SiO2 (amorphous, Si-CH3 coverage 4.1 nm⁻²), etch step (*O)2Si(CH3)2 + HF(g) + HF(g) → (*O)2SiF(CH3) + CH4(g) + HF(g) (HF replacing CH3, with a second HF as the proton's relay), site: Si, initial bonds: O 1.64 Å, O 1.65 Å, C 1.84 Å, C 1.85 Å, bond broken: 1.85 Å, cell area: 1.45 nm²
functional: HSE06-D3(BJ)//r2SCAN+rVV10
remark: not checked against measurements; a better way to the gas may need less; may include the release of crowding strain; one patch of a glass that a learned potential made; one site of one small amorphous model
energy to remove the two co-adsorbed product molecules to the gas phase: 0.52 eV

amorphous InGaZnO4 generated with a cooling rate of 270 K/ps, O atom (bonded to 2 Ga and 2 Zn at 1.89 to 2.15 Å), sample 7, generated by quenching, no defect introduced
functional: HSE06 on r2SCAN geometries
remark: such values missed their lab check; a learned potential made the glass
¹⁷O C_Q: -2.57 MHz

lone Cu adatom on the Ti-alloyed Mo(110) surface, with Ti in 25% of top-layer sites
functional: PBEsol
remark: not checked against measurements; the added element's arrangement is assumed
activation energy for adatom hopping along the easiest direction: 0.428 eV

PH(a) → H(a) + P(a) dissociation step on the Ru(0001) facet
functional: rev-vdW-DF2
remark: this method missed its lab check
activation energy from the adsorbed reactant: 0.12 eV